HISS gives a vacancy on the silicon sublattice (V(Si)) in zinc blende SiGe (alloy with ordered site occupancy, spin-only moment 2 μ_B at charge state 0, 3 μ_B at charge state -1, higher-energy metastable configuration at charge state 0) (remark: the spin is unsure; such barriers missed their lab check, and real ones can be far lower) a classical thermal barrier for electron capture from the 1D configuration-coordinate model, starting charge state 0 of 1.27 eV, a Marcus barrier height for electron trapping at the defect with charge 0 of 0.96 eV and a Marcus barrier for valence-band hole capture by the -1 charge state of 0.33 eV.
HSE06 hybrid DFT predicts that W on Hf's site in monoclinic HfO2 in P21/c (net spin 2 μB at charge -2 and 1 μB at charge -3, in a metastable form at charge -3) (remark: one charge is never the lowest (negative U); the same atoms are lower as another defect; one charge would lose its carrier to a band; such barriers missed their lab check, and real ones can be far lower) has a classical thermal barrier for electron capture from the 1D configuration-coordinate model, starting charge state -2 of 0.26 eV.